DFT results

With LDA, we obtain for InAlTe2 (space group C2/m) an average DOS within approximately ±0.4 eV of the Fermi level of 0.318 states/eV per atom.
Calculations on Pt$_{2}$CuAl (space group P4/mbm, no. 127) (on the lattice of Pt2PdAl) with optB88-vdW yield an average DOS within approximately ±0.4 eV of the Fermi level of 0.399 states/eV per atom.
Calculations on Ti4ZnPt (space group Cmmm) with vdW-DF-cx yield an average DOS within approximately ±0.4 eV of the Fermi level of 0.899 states/eV per atom.
Calculations on Si$_{2}$CGe (space group P3m1, no. 156) with r2SCAN+SOC yield an average DOS within approximately ±0.4 eV of the Fermi level of 0.146 states/eV per atom.
With r2SCAN+SOC, we obtain for cobalt digermanide (space group Cmce, no. 64) an average DOS within approximately ±0.4 eV of the Fermi level of 0.391 states/eV per atom.
With PBEsol+SOC, we obtain for Sn$_{2}$GeSi$_{9}$ (space group P3m1, no. 156) (+1.2% uniaxial strain along [0001]) an average DOS within approximately ±0.4 eV of the Fermi level of 0.138 states/eV per atom.
With HISS, we obtain for L10 MnPd an average DOS within approximately ±0.4 eV of the Fermi level of 0.228 states/eV per atom and a largest atomic spin magnetic moment of 4.611 Bohr magnetons. In experiments on MnPd (CuAuI type, P4/mmm), the ordered moment is 4.4 μB (for Mn, 298 K, neutron diffraction).
With BEEF-vdW, we obtain for Ta$_{10}$AgAu (space group C2/m, no. 12) an average DOS within approximately ±0.4 eV of the Fermi level of 1.007 states/eV per atom and a ΔE$_{mix}$ vs. Cmmm Ta$_{5}$Au and Cmmm Ta$_{5}$Ag of -1.959 meV/atom.
With MS2, we obtain for GaAl$_{2}$N$_{2}$P (space group Cm, no. 8) an average DOS within approximately ±0.4 eV of the Fermi level of 0.070 states/eV per atom.
With HSE03, we obtain for Fe$_{4}$CoNiB$_{4}$ (space group C2/m, no. 12) an average DOS within approximately ±0.4 eV of the Fermi level of 0.295 states/eV per atom, a spin polarization ratio near the Fermi energy of -43.58 % and a largest atomic spin magnetic moment of 2.991 Bohr magnetons.
With SCAN+rVV10, we obtain for Ti$_{2}$CuAl$_{3}$ (space group R$\bar{3}$m, no. 166) an average DOS within approximately ±0.4 eV of the Fermi level of 0.494 states/eV per atom, a spin polarization ratio near the Fermi energy of -26.89 % and a largest atomic spin magnetic moment of 0.761 Bohr magnetons.
With r2SCAN+rVV10, we obtain for Rh$_{5}$Pt (space group P4/mmm, no. 123) an average DOS within approximately ±0.4 eV of the Fermi level of 1.367 states/eV per atom.
With r2SCAN, we obtain for Ca$_{3}$LaFe$_{4}$C$_{4}$ (space group I4mm, no. 107) an average DOS within approximately ±0.4 eV of the Fermi level of 0.712 states/eV per atom.
Calculations on ordered CoSn$_{1.5}$Si$_{0.5}$ (space group Pn$\bar{3}$m, no. 224) with PBEsol yield an average DOS within approximately ±0.4 eV of the Fermi level of 0.530 states/eV per atom and an ω$_{max}$(Γ) of the simulation cell of 248.0 cm-1.
Calculations on Zr2Ta2SiGe (space group Imma) (+2% biaxial strain in the (001) plane, other dimensions held) with r2SCAN+SOC yield an average DOS within approximately ±0.4 eV of the Fermi level of 0.439 states/eV per atom, an E$_{strained}$ − E$_{unstrained}$ of 17.69 meV/atom and a mean biaxial stress (tension positive) of 7.286 GPa.
With PBEsol, we obtain for ScAuCu (space group P4/mmm, no. 123) an average DOS within approximately ±0.4 eV of the Fermi level of 0.355 states/eV per atom and an ω$_{max}$(Γ) of the simulation cell of 268.2 cm-1.
Calculations on WAlS$_{4}$ (space group Cmmm, no. 65) with HSE06 yield an average DOS within approximately ±0.4 eV of the Fermi level of 0.413 states/eV per atom.
Calculations on ordered TiS$_{0.4}$Se$_{1.2}$Te$_{0.4}$ (space group P3m1, no. 156) with r2SCAN+rVV10 yield an average DOS within approximately ±0.4 eV of the Fermi level of 0.371 states/eV per atom.
Calculations on V$_{9}$Ti$_{2}$Re (space group Cmmm, no. 65) (+3% biaxial strain in the (010) plane) with rMS-RPBEl yield an average DOS within approximately ±0.4 eV of the Fermi level of 1.516 states/eV per atom.
With HISS, we obtain for ScRh$_{3}$B$_{2}$ (space group P6/mmm, no. 191) an average DOS within approximately ±0.4 eV of the Fermi level of 0.262 states/eV per atom.
With HSE06, we obtain for Ba$_{2}$NbSnO$_{6}$ (space group Fm$\bar{3}$m, no. 225) an average DOS within approximately ±0.4 eV of the Fermi level of 0.142 states/eV per atom.
With LDA (VWN), we obtain for CaLa$_{2}$InN (space group P4/mmm, no. 123) an average DOS within approximately ±0.4 eV of the Fermi level of 0.557 states/eV per atom.
With rVV10, we obtain for TiSn$_{3}$S$_{6}$Te$_{2}$ (space group P3m1, no. 156) (-4.5% uniaxial strain along [11-20]) an average DOS within approximately ±0.4 eV of the Fermi level of 0.348 states/eV per atom, an E$_{strained}$ − E$_{unstrained}$ of 10.18 meV/atom and a uniaxial stress (tension positive) of -3.006 GPa.
Calculations on ordered Ca$_{3}$Mg$_{0.5}$Cd$_{1.5}$Ga (space group I4mm, no. 107) with SOGGA yield an average DOS within approximately ±0.4 eV of the Fermi level of 0.589 states/eV per atom.